{"compound": "URhAl", "space_group": "P-62m", "system": "silver substituting for rhodium (Ag_Rh) (next to 6 Al and 3 U), substituted fraction x = 1/9", "method": "HISS", "N(E) within ~0.4 eV of E_F [states/eV per atom]": 0.424, "spin polarization near the Fermi level [%]": 1.12, "cell spin magnetic moment [μB]": 20.02, "largest local magnetic moment (spin contribution) [μB]": 1.987}
{"compound": "Hf4InSn", "space_group": "P4/mcc", "method": "r2SCAN", "heat of formation [eV atom⁻¹]": -0.2}
{"compound": "InGaO3 II", "method": "HSE06", "calculated widest band gap in the vicinity of the Fermi level [eV]": 3.300, "calculated HOMO-LUMO gap [eV]": 3.300, "lab value": "InGaO3 (β-Ga2O3 type, C2/m): band gap 3.3 eV (approximate)"}
{"compound": "Mg2InBi", "space_group": "Pmmn", "method": "r2SCAN", "volume per atom [A^3/atom]": 25}
{"compound": "Ba2AlTaO6", "space_group": "Fm-3m", "system": "niobium substituting for tantalum (Nb_Ta), substituted fraction x = 1/4", "method": "HSE06", "calculated widest band gap in the vicinity of the Fermi level [eV]": 4.755, "calculated HOMO-LUMO gap [eV]": 4.755}
{"compound": "β-ZnP2", "space_group": "P21/c", "system": "Ga substituting for Zn (site 1 of 2), 1 in 8", "method": "r2SCAN", "calculated widest band gap in the vicinity of the Fermi level [eV]": 0.928, "calculated HOMO-LUMO gap [eV]": 0.000, "lab value": "undoped ZnP2 (black modification (type 2), P21/c): band gap 1.6 eV (single crystal, 2 K, from D exciton series, E perpendicular to c)"}
{"compound": "1T-ZrTe2", "space_group": "P-3m1", "system": "barium substituting for zirconium (Ba_Zr), substituted fraction x = 1/9", "method": "HSE06", "remark": "doubtful: it includes the strain energy of another functional's geometry", "substitution energy [eV]": 1.6}
{"compound": "Hf2Zr4PtAu3Ni2Al6", "space_group": "Cm", "method": "PBEsol", "heat of formation [eV atom⁻¹]": -0.7}
{"compound": "LaBi3", "system": "(100) film, ~9 Å thick ({110} of the parent tetragonal lattice), outermost Bi replaced by Pb", "method": "LDA", "work function [eV]": 3.8}
{"compound": "t-HfO2(100) surface", "system": "5.3-Å-thick slab", "method": "WC", "conduction band minimum below the vacuum level [eV]": 2.1, "lab value": "HfO2 (phase not stated): electron affinity 2.7 eV"}
{"compound": "Ti4CuNiAl6", "space_group": "P-3m1", "method": "SevenNet-0 (machine-learned potential)", "shear modulus (VRH average) [GPa]": 53.77, "Hill Young's modulus E_H [GPa]": 142.0, "highest zone-center phonon frequency of the computed cell [1/cm]": 482.1, "enthalpy of mixing ΔH_mix from the P63/mmc end members Ti2NiAl3 and Ti2CuAl3 [meV atom⁻¹]": -2.183, "Poisson's ratio from the Hill-averaged bulk and shear moduli": 0.321, "polycrystalline longitudinal sound velocity [km/s]": 6.843}
{"compound": "KInAs", "space_group": "P-1", "method": "HSE06", "volume per atom [A^3/atom]": 31}
{"compound": "ZnSe(11-20) surface", "space_group": "R3m", "system": "8.0-Å-thick slab", "method": "HSE06", "calculated min. direct gap [eV]": 3.061, "lab value": "bulk ZnSe (sphalerite, F-43m): band gap 2.58 eV (at Γ)"}
{"compound": "FePd2Ni6", "space_group": "C2/m", "system": "(010) surface, 7.1 Å film", "method": "r2SCAN", "net magnetic moment μ [μB per atom]": 0.9}
{"compound": "ordered In0.2Al0.8Sb(100) surface", "space_group": "I-4m2", "system": "8.8-Å-thick slab", "method": "PBEsol", "specific surface energy [J/m²]": 0.6}
{"compound": "LaAu2ZnAl", "system": "(100) film, thickness ~8 Å, Si replacing the outermost Al atoms", "method": "r2SCAN", "N(E) within ~0.2 eV of E_F [states/eV per atom]": 0.501}
{"compound": "Ag3Cu2Al2", "space_group": "R3m", "system": "(11-20) surface, 4.2 Å film", "method": "r2SCAN+SOC", "remark": "doubtful: it includes the strain energy of another functional's geometry", "specific surface energy [J/m²]": 1.2}
{"compound": "ordered Ga0.4Al0.6As0.2Sb0.8(010) surface", "space_group": "Cm", "system": "4.3-Å-thick slab", "method": "HSE06", "calculated energy band gap [eV]": 2.0}
{"compound": "Mg3Cd3Zn2O8", "space_group": "Amm2", "system": "neutral O vacancy (next to 2 Mg and 4 Zn), 32-atom cell", "method": "HSE06", "calculated widest band gap in the vicinity of the Fermi level [eV]": 0.574, "calculated HOMO-LUMO gap [eV]": 0.574}
{"compound": "Zr2C", "space_group": "P-3m1", "system": "neutral zirconium monovacancy (V_Zr), 27-atom simulation cell", "method": "TM", "N(E) within ~0.4 eV of E_F [states/eV per atom]": 0.813}
{"compound": "Ba3Ru2O7", "space_group": "I4/mmm", "method": "PBEsol", "remark": "doubtful", "shear modulus (VRH average) [GPa]": 49.32, "Hill Young's modulus E_H [GPa]": 130.1, "elastic tensor component C11 [GPa]": 165.3, "elastic tensor component C12 [GPa]": 61.26, "elastic tensor component C13 [GPa]": 118.1, "elastic tensor component C33 [GPa]": 208.2}
{"compound": "theta-TaN", "space_group": "P-6m2", "system": "palladium substituting for tantalum (Pd_Ta), doped with 25% palladium", "method": "PBEsol", "N(E) within ~0.4 eV of E_F [states/eV per atom]": 0.332}
{"compound": "Bi2O2Te", "space_group": "I4/mmm", "system": "rhodium substituting for bismuth (Rh_Bi), substituted fraction x = 1/10", "method": "PBEsol", "lattice parameter a [Å]": 3.930, "cell length c [Å]": 13.36, "doped-site bond distance d_avg, averaged over the 4 nearest neighbours [Å]": 2.641, "relative change in mean atomic volume [%]": 3.812}
{"compound": "Ca2Pd2Ge", "space_group": "C2/c", "method": "rMS-RPBEl", "N(E) within ~0.2 eV of E_F [states/eV per atom]": 0.496}